Zr3Rh [P4/mmm] by r2SCAN → width of the hyperbolic region 0.00 eV, average interband dielectric loss factor ε″ over the 800–2500 nm band 49